{"formula": "reaction AlH3(N(CH3)3)* → AlH2(N(CH3)3)* + H* on Al-terminated θ-CuAl2(001) precovered with 1.1 iPr-amd per nm²", "case": "1.83 nm² cell, iPr-amd: N,N'-diisopropylacetamidinate", "xc": "rev-vdW-DF2", "remark": "this method missed its lab check on clean surfaces' barriers; the saddle is mainly another motion than the bond's breaking", "intrinsic activation energy of the surface step, from the adsorbed reactant [eV]": 0.60, "transition-state energy relative to the gas-phase reactant [eV]": -0.83}
{"formula": "monoclinic zirconium oxide", "sg": "P21/c, #14", "case": "F_{O}–Y_{Zr} center, charge +1, spin 1/2, on the O site with 3 Zr at a mean 2.09 Å, about C1 symmetry, nucleus: Zr with 7 O at 2.07 to 2.19 Å, 2.16 Å from the atom with the most spin", "xc": "r2SCAN on HSE06 geometries", "remark": "the isotropic part lacks core polarization; in a test radical the isotropic part was over 25% off the all-electron value", "anisotropic component (A∥ − A_iso)/2 of the ⁹¹Zr hyperfine tensor [MHz]": -0.68}
{"formula": "diamond cubic silicon", "sg": "Fd-3m, #227", "case": "Bi_{Si}–Si_{i} center, charge 0, spin 1/2, about Cs symmetry, nucleus: Si with 4 Si at 2.29 to 2.36 Å, 3.69 Å from the atom with the most spin, mean of 2 alike", "xc": "HSE06", "Voronoi atomic spin population ρ [electrons]": 0.018, "integrated s spin density inside the atomic PAW sphere [electrons]": 0.004, "local p-channel spin population (PAW-sphere projection) [electrons]": 0.005, "integrated d spin density inside the atomic PAW sphere [electrons]": 0.001}
{"formula": "Aurivillius-phase SrBi2Ta2O9", "sg": "Cmc21", "case": "Ba on Sr's site", "xc": "HSE06", "remark": "a further charge may be stable", "only thermodynamically stable charge state [e]": 0.00}
{"formula": "tetragonal (P4mm) PbTiO3(001) sandwiched between RuO2-terminated SrRuO3(001) electrodes under short-circuit conditions", "case": "17 cation monolayers, PbO terminal planes, cubic perovskite SrRuO3 electrodes strained in-plane to the film, atomically sharp single-domain model, top-interface terminal cations all replaced by Ca, polarization directed away from the top interface, plane numbering from that interface", "xc": "r2SCAN+rVV10", "remark": "not checked against measurements", "g(E_F) for cation layer 7 [per eV per cation]": 2.8e-06, "g(E_F) for cation layer 8 [per eV per cation]": 6.1e-07, "g(E_F) for cation layer 9 [per eV per cation]": 2.8e-07, "g(E_F) for cation layer 10 [per eV per cation]": 1.8e-06, "g(E_F) for cation layer 11 [per eV per cation]": 9.2e-07, "g(E_F) for cation layer 12 [per eV per cation]": 4.4e-05}
{"formula": "initially adsorbate-free Mo(100) slab with S added at an areal density of 10.1 nm⁻²", "case": "recoil ejection of Mo from the surface, surface-normal outward recoil, Mo with 9 Mo-Mo / 4 Mo-S bonds to the surface, 1.56 Å below the topmost atom, lateral cell 0.79 nm², 0 K", "xc": "RPBE on r2SCAN geometries", "remark": "the same calculation in r2SCAN missed its lab check on differences between elements' cohesive energies", "neutral Mo removal energy at frozen geometry [eV]": 6.96}
{"formula": "elementary step SiH3SiH* → SiH3* + SiH* over silicon-terminated ZrSi2(021) indexed with c < a < b", "xc": "harmonic transition-state theory on rev-vdW-DF2", "remark": "this method missed its lab check on barriers; the barrier may be far too high, as the path may not begin at the reactant's lowest pose; the path may not begin at the reactant's pose", "300 °C reverse rate constant per site at unit coverages, log10(k/s⁻¹)": 2.1}
{"formula": "beta-gallia", "case": "Ca_{Ga}–Fe_{Ga} center, charge-state-specific ground-state geometry", "xc": "HSE06", "remark": "not checked against measurements", "defect relaxation volume for q = 0 [Å3]": 11.2}
{"formula": "ScF3(100) at its fivefold site", "case": "reaction Sc* + 3 F* + 3 HNMe2(g) → Sc vacancy + Sc(NMe2)3(g) + 3 HF(g) at a top Sc atom (originally bonded to 5 F), 1.62 nm² cell", "xc": "r2SCAN+rVV10", "remark": "this method missed its lab check on which materials etch; includes a rearrangement of the surface; the vacancy's form may be peculiar to r2SCAN+rVV10", "overall reaction energy, normalised to the number of atoms removed [eV]": 9.51}
{"formula": "unfunctionalized AlN(10-10)", "case": "ordered monolayer of the carboxylic acid C13H23F3O2 (R-COOH → RCOO* + H*, R = 12,12,12-trifluorododecyl, H* on a surface anion), 4.32 molecules/nm², 2 per cell", "xc": "BEEF-vdW on rev-vdW-DF2 geometries", "remark": "this kind of calculation missed its lab check; such changes were mostly too negative", "vacuum level shift ΔE_vac on coating, excluding band bending [eV]": 0.49}
{"formula": "wurtzite GaN", "sg": "P63mc", "case": "interstitial W, charge +2, spin 1, about Cs symmetry, nucleus: Ga with 4 N at 1.90 to 2.00 Å, 2.84 Å from the atom with the most spin, mean of 2 alike", "xc": "HSE06", "remark": "the isotropic part lacks core polarization", "gallium-69 contact hyperfine constant [MHz]": 29.8, "⁶⁹Ga anisotropic hyperfine parameter b (A∥ = a + 2b) [MHz]": 1.95}
{"formula": "α-cristobalite SiO2 (101) with silanol number α_OH = 4.9 nm⁻² (single silanols)", "case": "N atom (in C7H12HfNO2; bonded to 2 C and Hf; accepting an H bond from O) of the adsorbed product of the step O-Hf(C5H5)(NMe2)2* + H2O2 → O-Hf(C5H5)(NMe2)(OOH)* + HNMe2 (earlier: HfCp(NMe2)3 binds at O-H and loses NMe2 as HNMe2), areal coverage of 0.61 per square nanometer", "xc": "r2SCAN ΔSCF on r2SCAN+rVV10 geometries", "remark": "not checked against measurements; the product may have lower forms", "N 1s CLS referenced to N bonded to 2 C and Hf in free CpHf(NMe2)3, average of 3 like atoms [eV]": 0.34, "initial-state contribution to the N 1s core-level binding-energy shift relative to N bonded to 2 C and Hf in gaseous HfCp(NMe2)3, averaged over 3 such atoms [eV]": 0.84, "ΔE_FS(N 1s) relative to N bonded to 2 C and Hf in gaseous HfCp(NMe2)3, mean over 3 such atoms [eV]": -0.50}
{"formula": "decomposition of surface-bound N2H4 to 2 surface-bound NH2 fragments on the Pt(111) facet", "xc": "r2SCAN+rVV10//rev-vdW-DF2", "remark": "the same calculation in rev-vdW-DF2 missed its lab check; only an estimate, as no saddle converged", "intrinsic activation energy of the surface step, from the adsorbed reactant [eV]": 0.61, "transition-state energy relative to the gas-phase reactant [eV]": -1.14}
{"formula": "gaseous P(NH2)(OtBu)2", "case": "name: aminobis(tert-butoxy)phosphine", "xc": "ωB97M-V//ωB97X-D3(BJ)", "remark": "not checked against measurements; the ion is at best metastable", "adiabatic electron affinity for forming the anion as weakly bound fragments [eV]": -0.25}
{"formula": "Ru2Al3", "sg": "I4/mmm, #139", "case": "point defect Pd_{Ru}", "xc": "RPBE on r2SCAN geometries", "remark": "not checked against measurements", "dissolution energy of Pd with elemental bulk Pd and Ru as reference states [eV]": -0.34}
{"formula": "SiHCl3 adsorbed on Si-terminated Mo3Si(110) precovered with 14.8 F per nm²", "case": "1.35 nm² cell", "xc": "optB88-vdW//rev-vdW-DF2", "remark": "the same calculation in rev-vdW-DF2 missed its lab check on clean surfaces; the surface itself rearranges; the layer rearranges into a lower form than its reference; may include a further rebuilding of the surface; it binds differently on the clean surface", "ΔE_ads relative to the clean surface (positive = weaker adsorption) [eV]": 0.10}
{"formula": "copper", "sg": "Fm-3m, #225", "case": "decohesion at a (111) layer of ruthenium atoms substituting for copper, Ru at the cleaved surface after relaxation, Ru areal density 6.03 nm⁻², i.e. 1 per 3 in-plane primitive cells, uncharged cell, interlayer spacing 2.06 Å at the cut", "xc": "r²SCAN", "net Bader charge of ruthenium [e]": -0.14, "shortest ruthenium-copper distance [angstrom]": 2.528, "Ru height above the topmost host atom [angstrom]": -0.10, "atomic magnetic moment of ruthenium [Bohr magnetons]": 1.20}
{"formula": "β-Si3N4(0001) with 6.0 NH2 and 6.0 NH per nm²", "case": "etch step (*N)2(*NH)Si(OCH3) + HF(g) + H2O(g) → (*N)2SiF(OCH3)···*NH2 + H2O(g) (HF adding across the Si-N back bond (to *NH), with H2O as the proton's relay), 1.50 nm² cell", "xc": "r2SCAN+rVV10", "remark": "not checked against measurements", "E_coads (both molecules before reaction, negative when bound) [eV]": -1.47}
{"formula": "product complex for the gas-phase ligand-exchange reaction MoO(CH3)3Cl + Al(CH3)3 → MoO(CH3)4 + Al(CH3)2Cl", "case": "total electron spin 0", "xc": "ωB97X-V", "r(O–Al) for the extra bond linking the two reactants [angstrom]": 1.88, "MBO(O–Al) for the additional bond between reactants 1 and 2": 0.59, "net charge of the first reactant fragment from Hirshfeld population analysis [e]": 0.04}
{"formula": "reaction Ti(N(CH3)2)2Cl2* → Ti(CH3NCH2)(N(CH3)2)Cl2* + H* on Si-terminated C54-TiSi2(111) precovered with 8.8 Cl per nm²", "case": "lateral cell area: 1.36 nm²", "xc": "RPBE//rev-vdW-DF2", "remark": "the surface itself rearranges; the layer rearranges into a lower form than its reference; the barrier may be too high, as the path starts above the reactants' lowest state; counts from the reactant's rearranged layer; the top may be too high, as its layer is in a higher form than the reactant's; the search may have missed a lower arrangement of the layer; may include a further rebuilding of the surface; the reactant is unbound in this method, so this means little", "intrinsic activation energy of the surface step, from the adsorbed reactant [eV]": 2.26}
{"formula": "gallium zinc oxide (amorphous, 2 Ga per 1 Zn)", "case": "Ga atom (bonded to 4 O; 3.06 Å from the defect) at an O vacancy (charge 0; the missing O was bonded to 2 Ga and 1 Zn; nearest metals Ga at 1.4 Å, Ga at 1.7 Å, Zn at 2.3 Å, Ga at 3.1 Å and Ga at 3.1 Å)", "xc": "LAK on r2SCAN geometries", "remark": "such values missed their lab check; a learned potential made the glass", "gallium-71 quadrupolar coupling C_Q [MHz]": 8.2}
{"formula": "bare Si0.5Ge0.5(100), with buckled dimers (p(2×2))", "case": "F atom (bonded to Si of the surface; one of 2 alike) of reacted F2 (split into 2 × F (on Si)), coverage 0.82 per nm²", "xc": "r2SCAN on r2SCAN+rVV10 geometries", "remark": "one random arrangement of the alloy; other products may be lower", "ground-state q_Bader(F) [e]": -0.86, "Bader charge of F with the core hole (hole charge included) [e]": -0.06, "screening electrons gained by the adsorbate with the core hole (Bader count, which overstates charge transfer)": 0.19, "full span of initial-state F 1s XPS shifts within the set of like atoms (highest − lowest) [eV]": 0.33}
{"formula": "gallium zinc oxide (amorphous, 1 Ga per 1 Zn)", "case": "O atom (neighbours Ga at 1.84 Å (which has 4 O), Ga at 1.85 Å (4 O), Zn at 1.93 Å (4 O); 3.76 Å from the defect) at an O vacancy (charge +2; the missing O was bonded to 2 Ga and 1 Zn; nearest metals Ga at 1.9 Å, Zn at 2.0 Å, Ga at 2.7 Å, Ga at 3.3 Å and Zn at 3.4 Å)", "xc": "r²SCAN", "remark": "such values missed their lab check; a learned potential made the glass", "NQCC C_Q for ¹⁷O [MHz]": 4.14, "η_Q": 0.09}
{"formula": "indium gallium oxide (amorphous, 1 In per 2 Ga)", "case": "Ga atom (bonded to 4 O; to 6 O without the defect; 2.28 Å from the defect) at an O vacancy holding two H (charge 0; as two H on metals; the missing O was bonded to 3 Ga; nearest metals Ga at 1.9 Å, Ga at 2.3 Å, Ga at 2.7 Å, Ga at 3.0 Å and Ga at 3.3 Å)", "xc": "r²SCAN", "remark": "such values missed their lab check; a learned potential made the glass; includes a lasting rearrangement of the glass", "gallium-71 quadrupolar coupling C_Q [MHz]": 23.3, "η_Q": 0.49}